DFT results

Mg$_{3}$Ir$_{2}$Ag, (110) thin film, thickness t ≈ 11 Å (ordered-cell indices), Cu substitution at the outermost Ag sites by HISS -> computed band gap 0.00 eV
LaYS$_{2}$ (space group R-3m) by hybrid DFT (HSE06) -> computed band gap 0.00 eV
(010) Sr$_{2}$ZnPBi surface (space group P2$_{1}$/m), film 8.9 angstroms in thickness by DFT (r2SCAN) -> computed band gap 1.09 eV
ScPdIn$_{2}$ (space group Cmcm) by hybrid DFT (HSE06) -> computed band gap 0.00 eV
Hf$_{5}$Al (space group P-62m) by hybrid DFT (HSE06) -> computed band gap 0.00 eV
LaCuZnGa$_{2}$ (space group I-4m2) by hybrid DFT (HSE06) -> computed band gap 0.00 eV
Sc2BiSbSe6 (space group Cm) by HISS+SOC -> computed band gap 0.77 eV
ordered InP$_{0.75}$As$_{0.25}$, (11-20) thin film, t$_{film}$ ≈ 10 Å, surface ∥ parent {110}_cubic, outermost As → N by HSEsol -> computed band gap 1.39 eV